Calculated properties

According to r2SCAN+rVV10, the etch step (*Ge)SiI3 + H(g) → *Ge• + SiHI3(g) (H• breaking the last Si-Ge back bond, from the Si side) on Ge(111) surface with each topmost Ge atom bonded to one H atom (1.25 nm² cell) (remark: its k-points omit Γ, so the gap may be too wide) has a highest occupied level of the slab relative to the vacuum level before reaction of -4.91 eV, a slab conduction band minimum (CBM) including surface states, relative to vacuum, before reaction of -3.42 eV and a position of the slab's highest occupied electronic level after the step and loss of any gaseous product (vacuum level set to zero) of -4.71 eV.
According to r2SCAN+rVV10, the reaction Ge-O-H* + SiH(NMe2)3 → Ge-O-SiH(NMe2)2* + HNMe2 (next cycle's ligand exchange; following O-H* + GeCl4 → O-GeCl3* + HCl and then O-GeCl3* + H2O → O-GeCl2(OH)* + HCl and then O-GeCl2(OH)* + H2O → O-GeCl(OH)2* + HCl and then O-GeCl(OH)2* + H2O → O-Ge(OH)3* + HCl; the grafted Ge is bonded to one O of the surface) on α-cristobalite SiO2(101) with a single-silanol density of 4.9 nm⁻² (1.63 nm² cell) has a highest occupied level of the slab relative to the vacuum level before the reaction of -8.07 eV, a lowest unoccupied orbital energy of the unreacted slab on the vacuum scale of -1.61 eV, an ε_HOMO of the product slab relative to the vacuum level after removal of any volatile product of -5.53 eV and an E_LUMO of the reacted slab vs. vacuum (any gas-phase product removed) of -1.35 eV.
According to r2SCAN+rVV10, the reaction O-H* + Ti(OMe)4 → O-Ti(OMe)3* + MeOH (first ligand exchange) on α-Al2O3(0001) hydroxylated to 15.3 bridging OH/nm² (1.37 nm² cell) has an ε_HOMO of the product slab relative to the vacuum level after removal of any volatile product of -5.94 eV, an E_LUMO of the reacted slab vs. vacuum (any gas-phase product removed) of -1.68 eV and a difference in surface-normal dipole per cell, reacted surface without any gaseous product minus the step's starting surface (positive towards the vacuum) of -0.28 e Å.
At the r2SCAN+rVV10 level, the etch step Cl2(g) → Cl (on the site's neighbour Si and the site's own Sn) + Cl (on the site's own Sn), with the surface's Si-Sn (the named bond) parted (the first reaction of Cl2 near the Sn-Si back bond of (*Si)2SnCl2; once the site has reacted with 1 Cl2; Sn in place of the reacting Si atom) on (2×1)-reconstructed Si(100) surface with each dimer atom capped by a single Cl (1.18 nm² cell) (remark: includes the strain of a crowded layer; its k-points omit Γ, so the gap may be too wide) shows a highest occupied level of the slab relative to the vacuum level before reaction of -6.19 eV and a slab conduction band minimum (CBM) including surface states, relative to vacuum, before reaction of -4.85 eV.
According to r2SCAN+rVV10, the reaction O-H* + SiI4 → O-SiI3* + HI (first ligand exchange) on hydroxylated monoclinic HfO2(-111), with 2.3 terminal OH and 2.3 bridging OH per nm² (1.31 nm² cell) (remark: the reference surface relaxed to a lower form; the surface rearranged as it relaxed) has a highest occupied level of the slab relative to the vacuum level before the reaction of -6.82 eV, a lowest unoccupied orbital energy of the unreacted slab on the vacuum scale of -2.02 eV, an ε_HOMO of the product slab relative to the vacuum level after removal of any volatile product of -6.84 eV and an E_LUMO of the reacted slab vs. vacuum (any gas-phase product removed) of -2.99 eV.
At the r2SCAN+rVV10 level, the etch step (*N)2(*NH)SiF + FNO(g) → (*N)2SiF2 + *NH(NO) (FNO breaking the Si-N back bond (to *NH)) on β-Si3N4(0001) with a mixed termination of 6.0 NH and 6.0 F per nm² (1.50 nm² cell) (remark: one edge is a state of the slab's back) shows a highest occupied level of the slab relative to the vacuum level before reaction of -6.26 eV and a slab conduction band minimum (CBM) including surface states, relative to vacuum, before reaction of -1.67 eV.
According to r2SCAN+rVV10, the etch step *GeF3 + HF(g) → *GeF3-F + H (on 1 O) (HF splitting its H-F bond; once the site has reacted with 3 HF) on pristine (110) facet of rutile-phase GeO2 (1.07 nm² cell) (remark: sensitive to the slab's thickness) has a highest occupied level of the slab relative to the vacuum level before reaction of -7.86 eV, a slab conduction band minimum (CBM) including surface states, relative to vacuum, before reaction of -5.61 eV and a μ_⊥(products adsorbed) − μ_⊥(initial surface) per cell, positive toward the vacuum of -0.04 e Å.